First-principles data

r2SCAN gives V3GeO8 (Immm) a lattice constant a of 5.928 Å, a lattice constant b of 6.259 Å, a lattice constant c of 6.280 Å, a density of 5.037 g/cm³ and a mean distance to the nearest neighbour of 1.885 Å.
LAK gives AgBaCl6 (R-3m) (remark: doubtful: it includes the strain energy of another functional's geometry) a formation energy of -1.26 eV/atom.
PBEsol+DMFT predicts that L12 Pt3Co has a largest lasting moment of a d shell in the paramagnet of 1.661 μB, a largest instantaneous moment of a d shell of 1.935 μB and a mass enhancement of the quasiparticles of 3.457.
MACE-MPA-0 (machine-learned potential) gives ZnAl4As4Te (R3m) a bulk modulus of 72 GPa.
r2SCAN predicts that CoRhAl (F-43m) has a density of states within about 0.2 eV of the Fermi level of 0.635 states/eV per atom, a mean Fermi velocity of 3.589 10⁵ m/s, a spin polarisation near the Fermi level of -43.16 % and a largest spin moment on one atom of 2.113 μB.
SCAN gives TiTa (P4/nmm) (+1.5% biaxial strain in the (100) plane) a density of states within about 0.2 eV of the Fermi level of 1.699 states/eV per atom, a mean Fermi velocity of 3.375 10⁵ m/s, an energy relative to the unstrained cell of 3.960 meV/atom and a mean in-plane stress, positive in tension of 2.505 GPa.
r²SCAN+D3(BJ) gives C10H8As3O6V (C2) a computed band gap of 1.89 eV.
HSE06 predicts that Mn2SeTe (P3m1) (on the lattice of Cd2SeTe) has an elastic constant C44 of 13.60 GPa, a largest spin moment on one atom of 4.725 μB, a Poisson's ratio (Hill average) of 0.293, a longitudinal speed of sound in a polycrystal of 3.564 km/s, a transverse speed of sound in a polycrystal of 1.927 km/s and an elastic Debye temperature of 201.5 K.
HSEsol predicts that BiRhTe (P213) (at 3 GPa) has a computed band gap of 0.39 eV.
PBEsol+SOC gives Co3Hf2Si (P63/mmc) a density of states within about 0.4 eV of the Fermi level of 0.836 states/eV per atom.
r2SCAN predicts that GaY3O6 (Cmc21) has a mean electron effective mass of 0.48 m_e.
HSE06 predicts that PbHgCu2S3Se (Cm) (remark: doubtful: it includes the strain energy of another functional's geometry) has a formation energy of -0.25 eV/atom.
PET-OMat-S (machine-learned potential) predicts that Al6NiCo3 (Amm2) has a shear modulus (Hill average) of 57.10 GPa, a Young's modulus (Hill average) of 151.2 GPa, a Poisson's ratio (Hill average) of 0.324, a longitudinal speed of sound in a polycrystal of 6.446 km/s, a transverse speed of sound in a polycrystal of 3.291 km/s and an elastic Debye temperature of 472.8 K.
SevenNet-l3i5 (machine-learned potential) gives Ga3InN3Sb (Cm) (-1.2% biaxial strain in the (001) plane) a volume of 18.9 Å³/atom.
HSE06+D3(BJ) predicts that PAt3 (R-3) (-0.75% biaxial strain in the (0001) plane) has a computed band gap of 2.21 eV.
LDA gives SnH2Br2 (C2/c) a volume of 20.2 Å³/atom.
BLYP predicts that Co4Al3 (I4/mmm) has a net magnetic moment of 0.65 μB/atom.
PET-OMat-S (machine-learned potential) predicts that Ga2CuNaTe4 (I-42m) has an elastic constant C44 of 10.67 GPa, a Poisson's ratio (Hill average) of 0.349, a longitudinal speed of sound in a polycrystal of 3.199 km/s, a transverse speed of sound in a polycrystal of 1.540 km/s and an elastic Debye temperature of 163.1 K.
PET-OMat-S (machine-learned potential) gives AlCr8 (I4/mmm) (-1% uniaxial strain along [001]) a volume of 11.8 Å³/atom.
rev-vdW-DF2 gives Sn2Sb2Te5 (P-3m1) a volume of 32.5 Å³/atom.
HSE06 predicts that Sn4SiCGe4 (P1) (at 4 GPa) has a computed band gap of 0.79 eV.
SOGGA predicts that AuZrF6 (Fm-3m) has a volume of 19.0 Å³/atom.
r²SCAN+rVV10 predicts that AlCa2AgTe4 (I-42m) has a volume of 36.6 Å³/atom.
LDA predicts that RbKAuBr4 (Pmmm) (remark: doubtful: it includes the strain energy of another functional's geometry) has a formation energy of -1.30 eV/atom.